DFT results

Calculations on an O atom (bonded to 2 In and 2 Zn; 3.24 Å from the defect) at an O vacancy (charge +2; the missing O was bonded to 1 In and 3 Zn; nearest metals Zn at 2.0 Å, In at 2.2 Å, Zn at 2.4 Å, Zn at 2.7 Å and Zn at 3.3 Å) in InGaZnO4 in the amorphous state with r2SCAN (remark: such values missed their lab check; a learned potential made the glass; includes a lasting rearrangement of the glass) yield a ¹⁷O quadrupolar coupling constant C_Q of 2.44 MHz and an EFG tensor asymmetry of 0.64.